DFT results

[MACE-MPA-0 (machine-learned potential)] WTa (space group Imma, #74): atomic volume = 17.0 Å³ per atom
[PBEsol] Al4TaTi (space group Amm2, #38): atomic volume = 15.7 Å³ per atom